Si(100)-(2×1) with one Si–OH and one Si–H per dimer and all Si–OH sites along the same edge of the row, methoxo(methyl)bis(methylcyclopentadienyl)hafnium adsorbed, 10 Pa gas pressure, 1.18 nm² cell by transition-state theory on optB88-vdW//r2SCAN+rVV10 (remark: not checked against measurements) → log10 of the equilibrium fractional coverage by the intact molecule at 250 °C, ignoring reactions -5.3
amorphous Al₂O₃ with 7.2×10¹⁴ OH/cm², reaction O-H* + SiMe2(C2H4CF3)(NMe2) → O-SiMe2(C2H4CF3)* + HNMe2 (SiMe2(C2H4CF3)(NMe2) = (dimethylamino)dimethyl(3,3,3-trifluoropropyl)silane), 10 Pa gas pressure, 1.11 nm² cell by transition-state theory on rev-vdW-DF2//r2SCAN+rVV10 (remark: this method missed its lab check on sticking probabilities; a higher saddle may lie on the way; one patch of a glass that a learned potential made; the saddle covers only part of the step; the slab has a lower form) → log10 of the backward rate constant (s⁻¹) at 250 °C -3.4
bare Cu(111), inhibitor layer of isopropanol (bound by iPrOH → C3H7O* + ½ H2), 1.48 nm² cell by RPBE//r2SCAN+rVV10 (remark: r2SCAN+rVV10 missed its lab check on layers' densities and losses) → reaction energy per added molecule from 0 to 0.7 per nm² 0.59 eV
bare tungsten(110), reaction C4H4N* + H2O → pyrrole + OH* at a full inhibitor layer of pyrrole (bound by pyrrole → C4H4N* + ½ H2; 4.7 per nm²), 10 Pa gas pressure, 1.48 nm² cell by transition-state theory on r2SCAN+rVV10 (remark: this method missed its lab check on layers' densities and losses) → decadic logarithm of the rate constant for release of the gaseous product from the surface in s⁻¹ at 250 °C 3.3, log10 of the reactive sticking coefficient at 250 °C -6.1
bare CoSi2(111), ending in a Si-Co-Si trilayer versus amorphous Si3N4 with 4.3 NH2 and 4.3 NH per nm², initial uptake of MoF6 with no inhibitor, partial pressure of the precursor: 10 Pa by transition-state theory on optB88-vdW//r2SCAN+rVV10 (no better than guessing on published processes) (remark: r2SCAN+rVV10 missed its lab check on sticking probabilities; first steps on ideal surfaces, not a film's selectivity; one patch of a glass that a learned potential made; the limits are for a further step that takes 1 s or no time; the slab has a lower form; this approach missed its lab check on selectivity; uptake on CoSi2(111) may be too high) → lower limit of the base-10 logarithm of the rate of uptake on CoSi₂(111) relative to that on Si₃N₄ at 550 °C -0.9, upper-bound log10 uptake-rate ratio CoSi₂(111)/Si₃N₄ at 550 °C 2.4
amorphous SiO₂ with 4.1×10¹⁴ OH/cm², reaction [C6H5O3P]H* + HfCl4 → [C6H5O3P]HfCl3* + HCl at a full inhibitor layer of phenylphosphonic acid (bound by PhPO3H2 + OH* → PC6H6O3* + H2O; 3.4 per nm²), less one molecule per cell,, 10 Pa gas pressure, 1.45 nm² cell by transition-state theory on r2SCAN+rVV10 (remark: not checked against measurements; from a constrained structure, not a true saddle; one patch of a glass that a learned potential made; the constraint may raise the top; the products lie above the transition state; the slab has a lower form; with estimated vibrations) → Arrhenius activation energy of the reaction from the adsorbed state at 250 °C 0.35 eV, log₁₀ of the Arrhenius prefactor for the surface reaction starting from the adsorbed state, in s⁻¹, at 250 °C 13.1, log10 of the surface reaction rate constant relative to the adsorbed state, k in s⁻¹, T = 250 °C 9.7, log10 of the reactive sticking coefficient at 250 °C 0.0
bare ruthenium(0001), tris(acetylacetonato)ruthenium adsorbed on a full inhibitor layer of (dimethylamino)trimethylsilane (bound by SiMe3(NMe2) → SiC5H14N* + ½ H2; 1.9 per nm²), surface cell area 1.57 nm² by optB88-vdW//r2SCAN+rVV10 (remark: not checked against measurements) → adsorption energy for molecular (undissociated) adsorption, negative if favorable -1.21 eV
hydroxylated wz-ZnO(0001) slab with a bridging OH surface density of 5.6 nm⁻², MoO2Cl2 adsorbed on a full inhibitor layer of aniline (bound by aniline + OH* → C6H6N* + H2O; 4.9 per nm²), surface cell area 1.44 nm² by optB88-vdW//r2SCAN+rVV10 (remark: not checked against measurements; the polar slab has an unscreened field) → adsorption energy for molecular (undissociated) adsorption, negative if favorable -0.45 eV
wurtzite CoO(0001) with 5.7 bridging OH per nm² (a model of cobalt's native oxide), bis(ethylcyclopentadienyl)ruthenium adsorbed on a full inhibitor layer of (dimethylamino)trimethylsilane (bound by SiMe3(NMe2) + H* → SiC3H9* + C2H7N; 2.8 per nm²), less one molecule per cell,, 1.40 nm² cell by transition-state theory on r2SCAN+rVV10 (remark: not checked against measurements; with estimated vibrations) → Arrhenius activation energy for molecular desorption (250 °C) 0.91 eV, log10 of the prefactor of molecular desorption in s⁻¹ at 250 °C 18.2, log10 of the first-order rate constant for molecular desorption in s⁻¹ at 150 °C 7.4, log10 of the first-order rate constant for molecular desorption in s⁻¹ at 250 °C 9.5, log10 of the first-order rate constant for molecular desorption in s⁻¹ at 350 °C 10.9
bare TiN(100) slab, reaction C2H5O* → C2H5* + O* at a full inhibitor layer of ethanol (bound by EtOH → C2H5O* + ½ H2; 6.7 per nm²), surface cell area 1.78 nm² by r2SCAN+rVV10 (remark: this method missed its lab check on layers' densities and losses) → energy barrier 1.98 eV
non-crystalline HfO₂ (OH coverage 6.7 nm⁻²) carrying the Ru(chd)(CO)₂* fragment of Ru(chd)(CO)₃ → Ru(chd)(CO)₂* + CO, H2 adsorbed, 10 Pa gas pressure, 1.19 nm² cell by transition-state theory on ωB97M-V//r2SCAN+rVV10 (remark: not checked against measurements; one patch of a glass that a learned potential made) → log10 of the equilibrium fractional coverage by the intact molecule at 250 °C, ignoring reactions -7.7
amorphous TiO₂ with 4.1×10¹⁴ OH/cm², reaction O-H* + TiCl4 → O-TiCl3* + HCl at a full inhibitor layer of acetylacetone (enol) (bound by Hacac + OH* → C5H7O2* + H2O; 2.0 per nm²), less one molecule per cell,, 10 Pa gas pressure, 1.46 nm² cell by transition-state theory on r2SCAN+rVV10 (remark: not checked against measurements; one patch of a glass that a learned potential made; with estimated vibrations) → decadic logarithm of the rate constant for release of the gaseous product from the surface in s⁻¹ at 250 °C 12.5, log10 of the reactive sticking coefficient at 250 °C -0.7
AlN(0001), with NH2 on three in four of the top Al atoms and NH3 on the rest, carrying the product of Mo(MeCp)(CO)2(NO) → Mo(MeCp)(CO)(NO)* + CO, reaction Mo(MeCp)(CO)(NO)* + H2 → Mo(MeCp)(CO)(NO)(H2) (which leaves the surface), 10 Pa gas pressure, 1.00 nm² cell by transition-state theory on ωB97M-V//r2SCAN+rVV10 (remark: not checked against measurements; the polar slab has an unscreened field) → Arrhenius activation energy of the reaction from the adsorbed state at 250 °C 0.89 eV, log10 of the surface reaction rate constant relative to the adsorbed state, k in s⁻¹, T = 250 °C 2.6, log10 of the backward rate constant (s⁻¹) at 250 °C 5.4, Arrhenius activation energy for desorption of the gaseous product at 250 °C 0.56 eV, decadic logarithm of the rate constant for release of the gaseous product from the surface in s⁻¹ at 250 °C 11.8, log10 of the reactive sticking coefficient at 250 °C -9.6
amorphous MoO₃ slab with a surface OH density of 4.1 per nm², modeling the native oxide on molybdenum, reaction Ru(tmm)(CO)3 → Ru(tmm)(CO)2* + CO (Ru(tmm)(CO)3 = tricarbonyl(trimethylenemethane)ruthenium) at a full inhibitor layer of (dimethylamino)trimethylsilane (bound by SiMe3(NMe2) + H* → SiC3H9* + C2H7N; 2.7 per nm²), less one molecule per cell,, 10 Pa gas pressure, 1.46 nm² cell by transition-state theory on rev-vdW-DF2//r2SCAN+rVV10 (remark: not checked against measurements; a structure isn't fully relaxed; from a constrained structure, not a true saddle; one patch of a glass that a learned potential made; with estimated vibrations) → log₁₀ of the net reaction rate per surface site (s⁻¹) at 250 °C, side reactions ignored -11.3, log₁₀ of the net reaction rate per surface site (s⁻¹) at 350 °C, side reactions ignored -9.4
bare TaN(100) (cubic, distorted), MoOCl4 adsorbed, 10 Pa gas pressure, 1.54 nm² cell by transition-state theory on rev-vdW-DF2//r2SCAN+rVV10 (remark: not checked against measurements; a bond of the adsorbed molecule is much longer than in the gas; a structure isn't fully relaxed; its electronic state is in doubt; the ideal slab's distortion is peculiar to this cell) → log10 of the equilibrium fractional coverage by the intact molecule at 250 °C, ignoring reactions 0.0
Si₀.₅Ge₀.₅(100)-(2×1) with the dangling bond of each dimer atom saturated by one H, reaction Si-H* + MoCl5 → Si-Cl* + MoHCl4, surface cell area 1.22 nm² by r2SCAN+rVV10 (remark: one random arrangement of the alloy; the saddle may be that of another motion) → dTS(Si–Cl) of the bond formed in the reaction 2.33 Å, dTS(Mo–H) of the bond formed in the reaction 1.94 Å, Si–H separation at the saddle point for the bond that breaks 1.58 Å, lower bound on the imaginary frequency along the reaction coordinate at the transition state 28 1/cm